First-principles data

At the DFT (r2SCAN) level, ScZn2Sn2 [Cmcm] shows a nearest-neighbour Zn–Zn distance of 2.60 angstrom, a nearest-neighbour bond length d(Zn–Sn) of 2.79 angstrom, a nearest-neighbour Sn–Sn distance of 2.98 angstrom and a nearest-neighbour bond length d(Sc–Sn) of 3.02 angstrom.